Computed values

Si7C (R3) by r2SCAN → DOS within ~0.4 eV of E_F 0.111 states/eV per atom
ordered Ta0.4Nb0.6N (P-6m2) by PBE → DOS within ~0.4 eV of E_F 0.099 states/eV per atom